Computed values

r²SCAN+rVV10 gives (dimethylamino)trimethylsilane adsorbed on α-cristobalite SiO2(101) with 4.9 NH2 per nm² (1.63 nm² cell) (remark: the slab has a lower form; the surface is metastable, as it has a lower form) a change in the cell's dipole moment on adsorption (positive if its positive end points outward) of -0.01 e Å, a zero-point correction to the adsorption energy of 0.03 eV and a harmonic entropy of adsorption (250 °C, 1 bar) of -172 J/(mol K).